Calculated properties

1. CuCd$_{4}$O$_{5}$ (C2/c): r2SCAN+U energy of formation -1.20 eV per atom
2. Mg12Ni3O16 (I4/mmm): r2SCAN+U shear modulus 118 GPa, Young's modulus 286 GPa
3. Hf$_{2}$VMn$_{3}$ (P6$_{3}$/mmc): DFT-r2SCAN density 10.17 g/cm³, energy above competing phases 6 meV/atom, cohesive energy 4.70 eV/atom, states at Fermi level 0.65 per eV per atom
4. WMo2N3 (Cm): DFT-r2SCAN net moment 0.00 μB per atom
5. Os$_{2}$FeAl (P$\bar{3}$m1): DFT-r2SCAN density 14.18 g/cm³, energy above competing phases 202 meV/atom, cohesive energy 6.16 eV/atom, states at Fermi level 0.63 per eV per atom
6. Pd$_{5}$As$_{3}$ (Cmc2$_{1}$): r2SCAN+rVV10 net moment 0.00 μB per atom
7. ordered Sn$_{0.125}$Ge$_{0.875}$ (P$\bar{4}$3m): DFT-r2SCAN volume 24.3 Å³ per atom
8. LuScVFe3 (Cmc21), (001) surface: DFT-r2SCAN surface energy 2.01 J/m²
9. Na$_{2}$HgSn (P4/nmm): DFT-r2SCAN density 6.07 g/cm³, cohesive energy 1.67 eV/atom, states at Fermi level 0.366 per eV per atom
10. ilmenite-type ZnSnO$_{3}$ (R$\bar{3}$): DFT-r2SCAN bulk modulus 170 GPa
11. PbNiO3 (R-3): r2SCAN+U energy of formation -1.11 eV per atom
12. Ba$_{4}$Sm$_{4}$Zn$_{2}$Ni$_{2}$Mn$_{2}$Fe$_{2}$O$_{21}$ (P$\bar{4}$m2): DFT-r2SCAN density 6.98 g/cm³, energy above competing phases 48 meV/atom
13. β1-Cu$_{3}$Al (Fm$\bar{3}$m): DFT-r2SCAN energy of formation -0.18 eV per atom [experiment: Cu3Al (phase not stated): formation enthalpy -16.8 kcal/mol (298 K)]
14. BaMn$_{2}$PN (I4mm): DFT-r2SCAN net moment 0.00 μB per atom
15. Sr6(O2)7 (C2/m): r2SCAN+rVV10 largest atomic moment 0.57 μB, magnetisation 0.00 T
16. ordered ZnSn$_{0.5}$Ge$_{0.5}$P$_{2}$ (I$\bar{4}$): DFT-HSE06 calculated band gap 1.88 eV
17. BaCaSi (P$\bar{6}$2m): SCAN net moment 0.00 μB per atom
18. LiCuPO$_{4}$ (Pnma), element: Li: DFT-HSE06 mean binding energy of the Li 5.05 eV, mean voltage for removing all the Li 5.05 V, swelling with the Li, against the emptied crystal -12.5 %, energy above rivals with all the Li removed 203 meV per atom, calculated band gap with all the Li removed 1.45 eV
19. Ba$_{2}$SrAl$_{2}$N$_{4}$ (Pnma): DFT-r2SCAN density 5.11 g/cm³, energy above competing phases 8 meV/atom, cohesive energy 4.72 eV/atom
20. Fe$_{2}$AlS$_{4}$ (R3m): DFT-r2SCAN volume 17.8 Å³ per atom
21. Mn$_{2}$O$_{2}$(SO$_{4}$) (R3m): r2SCAN+U density 3.19 g/cm³, energy above competing phases 169 meV/atom, states at Fermi level 0.09 per eV per atom
22. ScOBr (0001) (R$\bar{3}$m): r2SCAN+D4 ionization potential 7.14 eV
23. HgZn$_{2}$In$_{4}$Se$_{9}$ (001) (P1): r2SCAN+rVV10 surface energy 0.56 J/m²
24. ZnAu$_{3}$GaSe$_{4}$ (Cm): r2SCAN+rVV10 net moment 0.00 μB per atom